Simulation summary

formula & space group & case & functional & result \\
\hline
LaYO$_{3}$ & Cm & -1% biaxial strain in the (001) plane & LDA & ΔE vs. the undeformed cell 2.581 meV atom⁻¹; average in-plane stress (tensile positive) -2.656 GPa \\
K$_{2}$PbSnO$_{3}$ & C2 & +1% biaxial strain in the (001) plane & SevenNet-l3i5 (machine-learned potential) & ΔE vs. the undeformed cell 0.467 meV atom⁻¹; average in-plane stress (tensile positive) 0.326 GPa \\
InI & - & two-dimensional crystal, +0.8% biaxial strain in its plane & PET-OMAD-S (machine-learned potential) & ΔE vs. the undeformed cell 0.676 meV atom⁻¹; mean in-plane 2D stress (positive = tensile) 0.232 N/m \\
Y3Sc2InN6 & Cm & +2% biaxial strain in the (001) plane & GGA-PBEsol & ΔE vs. the undeformed cell 11.59 meV atom⁻¹; average in-plane stress (tensile positive) 7.080 GPa \\
SnSi$_{5}$ & Imm2 & -1% biaxial strain in the (001) plane & GGA-PBEsol & ΔE vs. the undeformed cell 2.085 meV atom⁻¹; average in-plane stress (tensile positive) -1.485 GPa \\
WMoSe2Te2 & P3m1 & +1.5% biaxial strain in the (0001) plane & rVV10 & ΔE vs. the undeformed cell 5.442 meV atom⁻¹; average in-plane stress (tensile positive) 2.371 GPa \\
Fe$_{2}$PtNi$_{9}$ & Cmmm & -1.6% uniaxial strain along [100] & EAM (force field) & ΔE vs. the undeformed cell 1.944 meV atom⁻¹; uniaxial stress σ (positive in tension) -3.607 GPa \\
Cd3Hg2Se5 & I-4m2 & -3.6% biaxial strain in the (110) plane, other dimensions held & Stillinger-Weber (force field) & ΔE vs. the undeformed cell 28.55 meV atom⁻¹; average in-plane stress (tensile positive) -4.873 GPa \\
ordered Al$_{1.5}$Ga$_{0.5}$O$_{3}$ & Cm & +4.5% biaxial strain in the (010) plane & GGA-PBE & ΔE vs. the undeformed cell 45.72 meV atom⁻¹; average in-plane stress (tensile positive) 15.12 GPa \\
MgGeN$_{2}$ & P3m1 & -0.8% uniaxial strain along [0001] & PBE+D3 & ΔE vs. the undeformed cell 0.683 meV atom⁻¹; uniaxial stress σ (positive in tension) -2.091 GPa \\
willemite-II Si$_{3}$N$_{4}$ & - & +1.12% shear strain between [001] and [110] & non-SCC DFTB (tight binding) & ΔE vs. the undeformed cell 0.695 meV atom⁻¹; stress in shear 2.091 GPa \\
InS & - & sheet, +1.5% biaxial strain in its plane & GGA-PBEsol & ΔE vs. the undeformed cell 3.382 meV atom⁻¹; mean in-plane 2D stress (positive = tensile) 1.149 N/m \\
ordered W$_{0.75}$Mo$_{0.25}$S$_{0.5}$Se$_{1.5}$ & P3m1 & +1.6% biaxial strain in the (0001) plane & PBE+D3(BJ) & ΔE vs. the undeformed cell 7.084 meV atom⁻¹; average in-plane stress (tensile positive) 3.703 GPa \\
InGa3P4 & Cm & +3.6% biaxial strain in the (100) plane & GGA-PBEsol & ΔE vs. the undeformed cell 27.56 meV atom⁻¹; average in-plane stress (tensile positive) 5.535 GPa \\
GeBi2Sb2Te7 & P3m1 & -0.8% biaxial strain in the (0001) plane & rev-vdW-DF2 & ΔE vs. the undeformed cell 0.862 meV atom⁻¹; average in-plane stress (tensile positive) -0.535 GPa \\
ordered Ga$_{0.8}$Al$_{0.2}$P$_{0.4}$As$_{0.6}$ & R3m & -1.5% biaxial strain in the (0001) plane & GFN1-xTB (tight binding) & ΔE vs. the undeformed cell 4.468 meV atom⁻¹; average in-plane stress (tensile positive) -2.144 GPa \\
TiTaWMo & Cmm2 & -0.8% biaxial strain in the (010) plane & EAM (force field) & ΔE vs. the undeformed cell 2.542 meV atom⁻¹; average in-plane stress (tensile positive) -3.074 GPa \\
ScZnInO$_{4}$ & R3m & -2.4% uniaxial strain along [11-20] & GGA-PBEsol & ΔE vs. the undeformed cell 3.369 meV atom⁻¹; uniaxial stress σ (positive in tension) -3.612 GPa \\
Cd$_{5}$HgSe$_{6}$ & Cm & +1.2% uniaxial strain along [100] & GGA-PBEsol & ΔE vs. the undeformed cell 0.485 meV atom⁻¹; uniaxial stress σ (positive in tension) 0.515 GPa \\
SnSi3 & P-4m2 & +1.8% shear strain between [100] and [001] & MS2 & ΔE vs. the undeformed cell 1.488 meV atom⁻¹; stress in shear 1.134 GPa \\
tetragonal BiOCl & - & +2% uniaxial strain along [001] & r2SCAN+D4 & ΔE vs. the undeformed cell 0.625 meV atom⁻¹; uniaxial stress σ (positive in tension) 0.698 GPa \\
ordered Ta$_{0.5}$Nb$_{0.5}$MoAl$_{6}$ & Pmmm & -3.6% uniaxial strain along [100], other dimensions held & MACE-MPA-0 (machine-learned potential) & ΔE vs. the undeformed cell 15.40 meV atom⁻¹; uniaxial stress σ (positive in tension) -9.277 GPa \\
Pb$_{6}$S$_{3}$SeTe$_{2}$ & C2/m & -0.8% uniaxial strain along [100] & PET-OMAD-S (machine-learned potential) & ΔE vs. the undeformed cell 0.188 meV atom⁻¹; uniaxial stress σ (positive in tension) -0.254 GPa \\
Sb$_{2}$Te$_{3}$ & R$\bar{3}$m & +3% uniaxial strain along [11-20] & PBE+D3(BJ) & ΔE vs. the undeformed cell 4.306 meV atom⁻¹; uniaxial stress σ (positive in tension) 1.460 GPa \\